Computed values

crystal  symmetry  system  theory  result
Nb2S3Se  P3m1  at 1.5 GPa  r2SCAN+D3(BJ)  density of states within about 0.2 eV of the Fermi energy 0.857 states/eV per atom
Ta$_3$NbC$_4$  Cmmm, orthorhombic  uniaxial strain ε = -1% along [010]  PBE  maximum distance from C to its first-shell neighbors 2.255 Å; average strain perpendicular to the loading direction 0.142 %